Simulation summary

1. a-InGaZnO4 (cooling rate 270 K/ps), Zn atom (bonded to 4 O; 2.87 Å from the defect) at interstitial H (charge +1; as a hydroxyl; nearest metals Zn at 2.5 Å, Ga at 2.6 Å, In at 2.6 Å, Zn at 2.9 Å and In at 3.1 Å): DFT (r2SCAN) (remark: not checked against measurements; a learned potential made the glass; without the cell's charged background, about 0.2 eV higher per unit of positive charge; with the core hole its sign may differ) initial-state chemical shift of the Zn 1s binding energy from its mean in the defect-free film 0.16 eV, initial-state chemical shift of the Zn 1s XPS binding energy from the same atom's defect-free value 0.10 eV